Simulation summary

Cl-terminated Si(100)-(2×1) (one Cl per dimer atom), surface Si atom (bonded to Cl and 3 Si, and to C of the adsorbate; 1.8 Å below the adsorbate-free surface's top heavy atom) beside intact adsorbed CH2, surface coverage 0.85 nm⁻²
functional: r²SCAN+rVV10
remark: at best metastable, as a reacted form is lower
Si-Cl bond distance: 2.23 Å
shortest Si-Si bond distance: 2.35 Å
largest bonded Si–Si distance: 2.50 Å
Si(surface)-C(adsorbate) bond distance: 1.94 Å